DFT results

Nb2C (P-3m1), neutral Vac_C center / r2SCAN with the RPA's correction / C vacancy formation energy with RPA correction 3.22 eV